Within PBEsol, the (101̄4) twin boundary in WC-type TaN (remark: not checked against measurements; a lower structure may exist) is found to have an interfacial energy of the grain boundary of 2.438 J/m2.